First-principles data

[a collision-limit estimate on r2SCAN-D4//PBE0-D3(BJ)] gas-phase reaction Al(NMe2)3 → Al(NMe2)2 + NMe2 (remark: not checked against measurements): upper limit of log10 k∞ (k∞ in s⁻¹) at 200 °C = -18.4, upper limit of log10 k∞ (k∞ in s⁻¹) at 300 °C = -11.7, upper limit of log10 k∞ (k∞ in s⁻¹) at 400 °C = -6.9
[r2SCAN+rVV10//rev-vdW-DF2] CH₃CH₂CH₃(ads) → CH₃CH₂CH₂(ads) + H(ads) on Si-terminated Mo₃Si(110) (remark: not checked against measurements): surface reaction energy ΔE, each adsorbate in its own cell = 0.18 eV
[ωB97M-V//ωB97X-D3(BJ)] H⁻ formation from gaseous GeH₂Cl by electron-induced ion-pair dissociation, leaving GeHCl⁺ (remark: not checked against measurements): thermodynamic threshold (T = 0 K) = 10.45 eV
[LAK ΔSCF on r2SCAN geometries] amorphous InGaZnO4 of low density (5.24 g/cm³), O atom (neighbours Zn at 2.04 Å (which has 4 O), Zn at 2.05 Å (4 O), Zn at 2.13 Å (4 O), In at 2.16 Å (5 O); 3.33 Å from the defect) at an O vacancy holding one H (charge +1; as H on metal; the missing O was bonded to 2 Ga and 1 Zn; nearest metals Ga at 1.9 Å, Zn at 2.7 Å, Ga at 3.1 Å, Zn at 3.2 Å and Ga at 3.3 Å) (remark: not checked against measurements; a learned potential made the glass; without the cell's charged background, about 0.2 eV higher per unit of positive charge): O 1s core-level shift (CLS) from the mean O binding energy in the pristine film = 0.32 eV